DFT results

Ag2Au10Ca (P-1, #2), substitutional Zn impurity at the Ag site, 1 in 4 by optB88-vdW (remark: doubtful: it includes the strain energy of another functional's geometry) → substitution energy -0.56 eV
NbMoCoAl9 (P312), Ag substituting for Al (site 3 of 4), 1 in 27 by HSE → substitution energy 1.43 eV
In6NPAs4 (Pm, #6), substitutional Te impurity at the As site (site 2 of 4), 1 in 8 by rMS-RPBEl (remark: doubtful: it includes the strain energy of another functional's geometry) → substitution energy 0.03 eV
scheelite-type VLuO4 (I4_1/a, #88), substitutional Ti impurity at the Lu site, 1 in 4 by HSE (remark: doubtful: it includes the strain energy of another functional's geometry) → substitution energy 2.92 eV
beta-Ge3N4, substitutional Te impurity at the Ge site, 1 in 12 by LDA (remark: doubtful: it includes the strain energy of another functional's geometry) → substitution energy 4.47 eV
Ga5In2P3Sb4 (P1, #1), substitutional Zn impurity at the Ga site (site 3 of 5), 1 in 15 by r²SCAN → substitution energy 0.42 eV
Sn3PtS5Se3 (Pm), Te substituting for S (site 1 of 5), 1 in 10 by r2SCAN+D3(BJ)-ATM → substitution energy 0.89 eV
Ga2InP3 (Pmn2_1, #31), substitutional C impurity at the P site (next to 1 Ga and 3 In), 1 in 12 by GGA-PBEsol → substitution energy 2.76 eV